DFT results

[MS2] YScN2(001) surface [No. 141], 9.3 Å film: ionization energy = 3.30 eV
[r2SCAN meta-GGA] Cu2O3 [Fdd2], (010) surface, 5.9 Å film: ionization energy = 6.98 eV
[WC] LiBaBi(100) surface [No. 129], 14.9 Å film: ionization energy = 2.28 eV
[DFT (PBEsol)] Mo2RuTe4(100) surface [No. 2], 13.8 Å film: ionization energy = 4.47 eV
[HSE06 hybrid DFT] Pb3CdS2Se2(11-20) surface [No. 166], 8.3 Å film: ionization energy = 5.25 eV
[HSE06 hybrid DFT] MnTeMoO6, neutral Mn monovacancy (VMn) in a sheet, 36-atom cell (remark: doubtful): ionization energy = 7.62 eV
[DFT (PBEsol)] Cu2ZnGeS2Se2(110) surface [No. 31], 10.0 Å film: ionization energy = 4.98 eV
[DFT (PBEsol)] BiF2Cl, film, in (001) orientation,, about 14 Å thick (on the ordered crystal's own axes), with H for the outermost F: ionization energy = 5.81 eV